Simulation summary

Formula  Symmetry  System  Method  Remark  Energy relative to the unstrained cell [meV/atom]
MgZn3O4  Cm  +2.4% biaxial strain in the (100) plane  PW91  doubtful: it includes the strain energy of another functional's geometry  1.852